When a Mg–Ti defect pair (MgSi–TiSi) in beta-silicon nitride (charge -2, C1 symmetry, local vibrational mode: the 3rd highest of 4, mostly of atoms other than the defect's Mg) is calculated with DFT (r2SCAN) (remark: may lie within the host's longitudinal optical band), the harmonic wavenumber is 1145 1/cm.
When the band of the antisymmetric C-H stretch of CH2 bonded to C and N (mixed with the symmetric C-H stretch of CH3 bonded to C; 2 modes per cell) at the reacting site after the step O-H* + O-Hf(NEtMe)3* → (O)2Hf(NEtMe)2* + HNEtMe (earlier: Hf(NEtMe)4 binds at O-H and loses NEtMe as HNEtMe) on OH-terminated amorphous SiO2 (4.1 OH nm⁻²) (cell area 1.5 nm²) is calculated with rev-vdW-DF2 (remark: such values missed their lab check in r2SCAN+rVV10; one small patch, and a learned potential made the glass; the product may have lower forms), the intensity-weighted band centre (harmonic) is 2941 1/cm.
We ran PBEsol at r2SCAN's lattice on Te on Si's site next to interstitial H in diamond cubic Si [Fd-3m] (charge +1, C3v symmetry, local vibrational mode: the highest of 2, mainly a stretch of Si-H) and found that its vibrational wavenumber in the harmonic approximation using a cell with 64 sites and a single k point is 1748 1/cm.
We ran PBEsol at r2SCAN's lattice on Si substituting for Hf (SiHf) in monoclinic hafnium oxide (charge -1, C1 symmetry, local vibrational mode: the highest of 2, mainly a stretch of O-Si) (remark: its lab check passed, but had no case like this) and found that its harmonic wavenumber is 824 1/cm.
When the band of the Mo-F stretch of F bonded to Mo (mixed with the bend of OH bonded to two Al; the higher in wavenumber of 2 such; one mode per cell) at the reacting site after the step O-H* + MoF6 → O-MoF5* + HF on hydroxylated (0001) surface of α-Al2O3 at a bridging OH coverage of 15.3 nm⁻² (cell area 1.4 nm²) is calculated with rev-vdW-DF2 (remark: such values missed their lab check in r2SCAN+rVV10; the product may have lower forms), the harmonic wavenumber is 652 1/cm.